First-principles data

According to PET-OMat-S (machine-learned potential), hexagonal Al3Ni2PdHf3 (P-62m) has a bulk modulus of 138 GPa.

At the DFT-r2SCAN level, a neutral In vacancy in InGa2Al3P6 (P3m1) (48-atom cell) (remark: doubtful: the moment doesn't fit the electron count, so bands are partly filled on this k-mesh) shows a theoretical largest E_g near the Fermi energy of 0.972 eV and a theoretical gap between the highest occupied and lowest unoccupied levels of 0.000 eV.